Simulation summary

crystal  space group  system  functional  remark  result
Ba2ZrOsO6  Fm-3m  at 1.5 GPa  GGA-PBEsol  doubtful: the average over energy may be far from the value at the Fermi level itself, and can even change the other way  degree of spin polarisation around EF -50.45 %
cubic MnNi2Si  Pm-3m, no. 221  -  GGA-PBEsol  not the ground state; doubtful  degree of spin polarisation around EF -37.08 %; maximum site-projected spin moment 3.643 μ_B; energy relative to the ordered Fm-3m structure 81.24 meV atom⁻¹